Formula & Case & Method & Remark & Result \\
\hline
hydroxylated monoclinic HfO2(-111), with 2.3 terminal OH and 2.3 bridging OH per nm² & C atom (in C6H18HfN3; bonded to 3 H and N; one of 6 alike) of reacted Hf(NMe2)4 (split into C6H18HfN3 (on Hf and O) and C2H7N (with H from the slab, with no bond to the surface)), coverage 0.76 per nm² & r²SCAN ΔSCF on r²SCAN+rVV10 geometries & not checked against measurements; other products may be lower & core-level C 1s binding-energy shift (relative to C bonded to 3 H and N in gaseous Hf(NMe2)4, a mean over 8 such atoms) -0.29 eV; initial-state part of the C 1s shift (relative to C bonded to 3 H and N in gaseous Hf(NMe2)4, a mean over 8 such atoms) 0.56 eV; final-state (screening) part of the C 1s shift (relative to C bonded to 3 H and N in gaseous Hf(NMe2)4, a mean over 8 such atoms) -0.85 eV \\
OCH3-terminated α-cristobalite SiO2(101) (4.9 OCH3/nm²) & C atom (in C2H6In; bonded to 3 H and In; one of 2 alike) of reacted InMe3 (split into C2H6In (on O) and C2H6 (with CH3 from the slab, with no bond to the surface)), surface coverage 0.61 nm⁻² & PBEsol ΔSCF on r²SCAN+rVV10 geometries & not checked against measurements; other products may be lower & core-level C 1s binding-energy shift (relative to C bonded to 3 H and In in gaseous InMe3) -1.13 eV \\
α-Al2O3 (0001) (hydroxylated, bridging OH: 15.3 nm⁻²) & C atom (bonded to H and 2 C; one of 6 alike) of intact adsorbed Mg(EtCp)2, surface coverage 0.73 nm⁻² & r²SCAN ΔSCF on r²SCAN+rVV10 geometries & not checked against measurements; partly dissociated, with a bond stretched by over 18% & core-level C 1s binding-energy shift (relative to C bonded to H, 2 C and Mg in gaseous Mg(EtCp)2, a mean over 6 such atoms) -2.93 eV; initial-state part of the C 1s shift (relative to C bonded to H, 2 C and Mg in gaseous Mg(EtCp)2, a mean over 6 such atoms) -1.99 eV; final-state (screening) part of the C 1s shift (relative to C bonded to H, 2 C and Mg in gaseous Mg(EtCp)2, a mean over 6 such atoms) -0.94 eV \\